DFT results

According to HSE06, Ta_{Ge} in diamond-cubic Ge has a distance from the Ta atom to its nearest neighbour, Ge (charge 0) of 2.51 Å and a displacement of the Ta atom from the lattice site (charge 0) of 0.16 Å.

At the r2SCAN with HSE06 band edges level, an Er-on-C substitution in Si₂CN₄ (Aea2) (with the pure elements as reservoirs) (remark: not converged with the cell's size; the guest's 4f shell is frozen; not checked against measurements) shows a formation energy with Fermi level in mid gap of 0.58 eV and a most stable charge with Fermi level in mid gap of -1 e.

At the TASK on r2SCAN geometries level, Ge-substituted InSb (F-43m, 3.12% Ge occupancy on the Sb site, 4.5×10²⁰ cm⁻³) (ordered doping with neutral centers, lattice parameters constrained to undoped r2SCAN+rVV10 values, excluding spin-orbit coupling) (remark: the same calculation in HSE06 missed its lab check) shows a calculated change in the band gap (undoped host with as many holes in jellium) of 0.004 eV, a rise of the absorption edge (undoped host with as many holes in jellium) of 0.410 eV, an optical effective mass (undoped host with as many holes in jellium) of 0.364 m_e and a unscreened plasma energy (undoped host with as many holes in jellium) of 1.31 eV.

At the HSE06 on r2SCAN geometries level, an O atom (bonded to 2 Ga and 1 Zn; to 3 Ga and 1 Zn without the defect; 3.97 Å from the defect) at an O vacancy (charge 0; the missing O was bonded to 3 Ga; nearest metals Ga at 1.5 Å, Ga at 1.7 Å, Ga at 2.4 Å, Ga at 3.1 Å and Ga at 3.4 Å) in amorphous Ga-Zn-O with Ga:Zn = 5:1 (remark: such values missed their lab check; a learned potential made the glass) shows a quadrupole coupling C_Q of ¹⁷O of 2.15 MHz.

According to rev-vdW-DF2, solid Sn(C12H28NP2SeTe)2 (C12H28NP2SeTe has SMILES CC(C)P(=[Se])(N=P([Te-])(C(C)C)C(C)C)C(C)C) (molecular crystal, space group P21/c, 4 formula units per primitive cell) (remark: this method missed its lab check on differences between like compounds; this functional's sublimation energies depend on the pseudopotentials) has a static sublimation energy (no vibrations) of 218.1 kJ/mol, a sublimation enthalpy at 298 K (estimated as the static energy minus 2RT) of 213.2 kJ/mol, an energy to separate the crystal into unrelaxed molecules of 228.1 kJ/mol and an energy change of a free molecule on relaxing from its shape in the crystal of -10.0 kJ/mol.

At the r2SCAN on HSE06 geometries level, Mn on Zn's site in wurtzite ZnO (P63mc) (charge 0, spin 5/2, about C3v symmetry) shows a net spin on all the Mn atoms of 4.56 electrons, a net spin on all the O atoms of 0.37 electrons and a net spin on all the Zn atoms of 0.07 electrons.

According to LC-ωPBE, a Ge dangling bond (backed by two Si and one Ge) near the interface of SiO2 on relaxed Si0.5Ge0.5(001) (0.9 Å into the Si0.5Ge0.5 from interface 1, total charge 0, reaction: Ge• + H2S → Ge-SH + H) (remark: one path at one site in one model; the released atom ends up bonded, not free; not checked against measurements) has a forward barrier of 1.08 eV, a reverse barrier of 0.61 eV and a reaction energy (final less initial state) of 0.47 eV.

At the r2SCAN on r2SCAN+rVV10 geometries level, a surface N atom (bonded to Ga, and to C of the adsorbate; 1.9 Å above the adsorbate-free surface's top heavy atom) beside reacted W(CO)6 (split into C6O5W (on Ga and N) and O (on Ga)) on bare (101̄0) face of GaN (surface coverage 1.01 nm⁻²) (remark: other products may be lower) shows a Bader charge of N (ground state) of -1.45 e and a Bader charge of N (with the core hole, counting its charge) of -1.24 e.